Computed values

We ran r2SCAN+rVV10 shifted to the HSE06 gap on C4H14O8P2Zn in C2/c and found that its refractive index at long wavelengths is 1.55, its electronic permittivity is 2.39, its refractive index at 589 nm is 1.56, its birefringence at long wavelengths is 0.026, its birefringence at 589 nm is 0.027 and its Abbe number is 73.
When SrCd₃O₄ in Cmmm is calculated with r2SCAN with spin–orbit coupling, the r2SCAN gap with the coupling is 0.66 eV.
When SrMnOS in Pnma is calculated with r²SCAN, the distance to the next valence band of its spin is 0.00 eV.
We ran r²SCAN on La₃Pd₇Ga₄ in C2/m and found that its states at the Fermi level per eV per atom of its element (La 5d) is 0.60, its states at the Fermi level per eV per atom of its element (La 4f) is 0.085, its states at the Fermi level per eV per atom of its element (Pd 4d) is 0.20, its states at the Fermi level per eV per atom of its element (Ga 4s) is 0.045 and its states at the Fermi level per eV per atom of its element (Ga 4p) is 0.57.
When Ti₄Ta₂Zn₃C₃ in C2/c is calculated with r²SCAN, the formation energy is -0.58 eV/atom.
We ran r²SCAN on Ru2FeAl in P4/mmm and found that its resistivity times mean free path along worst axis is 21.0 ×10⁻¹⁶ Ω m².
We ran r²SCAN on Pt₃ZnB in R-3m and found that its volume is 14.2 Å³/atom.
We ran r²SCAN on BaCo₂In₉ in P6/mmm and found that its states at the Fermi level per eV per atom of its element (Ba 5d) is 0.20, its states at the Fermi level per eV per atom of its element (Co 3d) is 0.32, its states at the Fermi level per eV per atom of its element (In 5s) is 0.021 and its states at the Fermi level per eV per atom of its element (In 5p) is 0.11.
When Cs₃Bi₃NpSe₈ in R-3m is calculated with r2SCAN+rVV10, the largest spin moment within a sphere is 3.07 μB.
We ran r²SCAN on Na₂ScInO₄ in P2/m and found that its electron mass (at 4° from a) is 0.33 m_e, its electron mass (along b) is 0.36 m_e and its electron mass (at 4° from the normal to the ab plane) is 0.51 m_e.
When BaYF6 in P-1 is calculated with r²SCAN, the mean Bader charge (Ba) is 1.75 e, the mean Bader charge (Y) is 2.41 e and the mean Bader charge (F) is -0.69 e.
When (C4H4N2)(C2I2F4) in P-1 is calculated with r2SCAN+rVV10, the electron effective mass is 11.00 m_e.